Calculated properties

formula, space group, case, theory, result
Ti4MnSe8, R-3m, -, rev-vdW-DF2, magnetization M 0.36 μB per atom
Pb4Sn3S6Se, Cm, -1% uniaxial strain along [010], SG4, volume 24.9 Å³/atom